DFT results

Q: What does rev-vdW-DF2 give for a neutral indium-on-tin antisite defect (4-fold site) in In1 La2 Rh4 Sn3 (space group P-4m2, #115) (30-atom simulation cell, with respect to the elemental phases) (remark: doubtful: it includes the strain energy of another functional's geometry)?
A: The E_form is 0.15 eV.

Task: estimate the r2SCAN meta-GGA result for B2 Co1 Fe1 (space group Amm2, #38) (remark: doubtful).
Answer: magnetic moment 0.12 μB/atom

Q: What does HISS give for the (10-10) surface plane of Ga1 Pd2 Rh1 Sc4 (space group R-3m, #166) (4.0-Å-thick slab) (remark: doubtful: it includes the strain energy of another functional's geometry)?
A: The surface energy γ is 1.53 J m-2.

Q: What does DFT (PBEsol) give for In3 Pd2 (space group P-3m1, #164)?
A: The electronic DOS in a window of about ±0.2 eV centered on the Fermi energy is 0.287 states/eV per atom.

Q: What does DFT (PBEsol) give for C4 Cu4 N4 S2 Se1 Te1 (space group Cm, #8)?
A: The ΔH_f is 0.26 eV per atom.

Q: What does PBEsol+DMFT give for a (100) film of IrNi4 (about 8 Å thick ({310} on the underlying cubic axes))?
A: The largest paramagnetic-state d-shell local moment at long times is 0.612 μ_B, the max. instantaneous d moment is 1.060 μ_B and the quasiparticle mass renormalization is 1.878.

Q: What does MGGAC give for Br substituting for C in AgNCO (space group P21/m) (1 in 8)?
A: The total spin moment per cell is 1.003 μ_B and the largest local spin magnetic moment μ_spin is 0.319 μ_B.

Q: What does MACE-MPA-0 (machine-learned potential) give for the (110) surface of Sn5S6 (space group C2/m) (11.8 Å film) (remark: doubtful: the cells may differ in a second way, such as a distortion that only some of them made, so their differences needn't come from the stated change)?
A: The surface energy γ is 0.07 J m-2.

Q: What does PET-OMat-S+D3(BJ) (machine-learned potential) give for Ga5 In1 Se5 Te1 (space group Cm, #8)?
A: The lowest Γ-point phonon frequency excluding acoustic modes (imaginary reported as negative) is 44.40 1/cm.

Task: estimate the HSE06 hybrid DFT result for Ga3 Mn1 (space group Fmmm, #69).
Answer: calculated electronic band gap 0.00 eV

Q: What does r2SCAN+SOC give for lutetium replacing scandium in Al3 Ru1 Sc3 Sn2 (space group P-62m, #189) (site fraction 1/9)?
A: The electronic DOS in a window of about ±0.4 eV centered on the Fermi energy is 0.283 states/eV per atom.

Q: What does r2SCAN+SOC give for the neutral scandium vacancy in In1 Mg1 Sc2 (space group Pmmm, #47) (32-atom simulation cell, with respect to the elemental phases) (remark: doubtful: it includes the strain energy of another functional's geometry)?
A: The E_form is 1.75 eV.

Task: estimate the DFT-LDA result for the (11-20) surface plane of Sc1 Se2 Y1 (space group R3m, #160) (7.6-Å-thick slab).
Answer: electronic DOS in a window of about ±0.2 eV centered on the Fermi energy 0.673 states/eV per atom

Q: What does DFT (PBEsol) give for tantalum replacing osmium in F6 Os1 Zn1 (space group R-3, #148) (site fraction 1/4)?
A: The electronic DOS in a window of about ±0.4 eV centered on the Fermi energy is 0.386 states/eV per atom, the spin polarisation near the Fermi level is -92.47 %, the total spin moment per cell is 5 μ_B and the largest local spin magnetic moment μ_spin is 0.973 μ_B.

Task: estimate the DFT (PBEsol) result for a neutral Al vacancy in MnAu4Al2 (space group I4/mmm) (28-atom cell).
Answer: average outward breathing displacement of the defect's nearest neighbours -0.038 Å and maximum host-atom displacement Δr_max 0.053 Å

Q: What does PBEsol+DMFT give for Ag2 Au1 Rh1 (space group Cmmm, #65)?
A: The largest paramagnetic-state d-shell local moment at long times is 0.355 μ_B, the max. instantaneous d moment is 1.250 μ_B and the quasiparticle mass renormalization is 1.417.